Calculated properties

r²SCAN gives Hf6TiIn in P4/mmm, #123 a ΔEf of -0.05 eV per atom.